Simulation summary

## indium(II) telluride (InTe), freestanding sheet
DFT-PBEsol results
electron affinity: 3.9 eV

## USbAsO6, freestanding sheet, in-plane strain: +1%, biaxial
DFT-r2SCAN results
remark: doubtful
electron affinity: 4.3 eV

## GaB3N2P2, sheet, +2% uniaxial strain in its plane, at right angles to a shortest lattice vector, other dimensions held
vdW-DF3-opt2 results
remark: doubtful
electron affinity: 3.7 eV

## GeSb2Te4, sheet
DFT-PBEsol results
remark: doubtful
electron affinity: 4.7 eV

## WMoS3Se, freestanding sheet, in-plane uniaxial ε = +1%, ⊥ shortest lattice translation
revTPSS results
remark: doubtful
electron affinity: 4.3 eV

## InSbSnTe4, freestanding sheet
DFT-PBEsol results
remark: doubtful
electron affinity: 4.5 eV

## ZrSnS2Se2, freestanding sheet, in-plane strain: -1%, biaxial
DFT-r2SCAN results
remark: doubtful
electron affinity: 6.2 eV